Computed values

Formula; Case; Method; Remark; Hf-177 isotropic HFCC [MHz]; Axial part (A∥ − A_iso)/2 of the ¹⁷⁷Hf hyperfine tensor [MHz]
baddeleyite-type hafnia; (Si(Hf)–N(O)) defect complex, charge 0, spin 1/2, on the O site with 4 Hf at a mean 2.20 Å, about C1 symmetry, nucleus: Hf with 6 O at 2.01 to 2.30 Å and 1 N at 2.38 Å, 2.38 Å from the atom with the most spin; r2SCAN on HSE06 geometries; "this charge is never the stable one; the isotropic part lacks core polarization"; -5.00; 1.00